Calculated properties

crystal & case & theory & remark & result \\
\hline
adsorbate-free Si(001)-2×1 with one Ge atom on the nearest crystallographically similar top site not bonded to the site & reaction AsH3(g) → AsH2* + H* (dissociative adsorption) at the two atoms of one dimer (bare Si and bare Si), 2.36 nm² surface cell & transition-state theory on RPBE//r2SCAN+rVV10 & r2SCAN+rVV10 missed its lab check on barriers & lg(r/s⁻¹) per free surface site, gas → TS, 1 Torr, 400 °C 1.0; lg(r/s⁻¹) per free surface site, gas → TS, 1 Torr, 600 °C 1.4; lg(r/s⁻¹) per free surface site, gas → TS, 1 Torr, 800 °C 1.6; lg(r/s⁻¹) per free surface site, gas → TS, 1 Torr, 1000 °C 1.9; lg(k/s⁻¹), adsorbed state → TS, at 400 °C 9.1; lg(k/s⁻¹), adsorbed state → TS, at 600 °C 9.9 \\
a-SiO$_2$ (4.1 Si-CH$_3$/nm²) & etch step (*O)3Si(CH3) + H2O(g) → (*O)3Si(OH) + CH4(g) (H2O replacing CH3), initial coordination shell of the reacting Si: 3 O at 1.62, 1.64 and 1.67 Å plus 1 C at 1.85 Å, scissile bond 1.85 Å, supercell area 1.45 nm² & transition-state theory on HSE06-D3(BJ)//r2SCAN+rVV10 & r2SCAN+rVV10 missed its lab check on barriers; may include the release of crowding strain; one patch of a glass that a learned potential made; one site of one small amorphous model & common logarithm of the rate in s⁻¹ per empty site for crossing the barrier from the gas at 1 Torr and 25 °C -28.1; common logarithm of the rate in s⁻¹ per empty site for crossing the barrier from the gas at 1 Torr and 250 °C -15.2; common logarithm of the rate in s⁻¹ per empty site for crossing the barrier from the gas at 1 Torr and 600 °C -8.2; log₁₀[k(25 °C)/s⁻¹] for reaction from the adsorbed complex -23.8; log₁₀[k(250 °C)/s⁻¹] for reaction from the adsorbed complex -8.9; log₁₀[k(600 °C)/s⁻¹] for reaction from the adsorbed complex -1.1 \\